The reaction HfCl4* → Hf vacancy + HfCl4(g) at a top Hf atom (originally bonded to 6 F) on amorphous-phase HfF4 (cell area 1.39 nm²) was studied in HSE06-D3(BJ)//r2SCAN+rVV10 (remark: not checked against measurements; a state may be metastable; one site of one small amorphous model), where its desorption energy (E_des) of the etch product equals 1.97 eV. Within r2SCAN+rVV10 with HSE06 band edges, a substitutional Cl impurity at the P site in In4AsP3 [P-43m] (ordered phase of the alloy) is found to have a q_max (stable charge states) of 2 e and a lowest stable net charge of 0.00 e.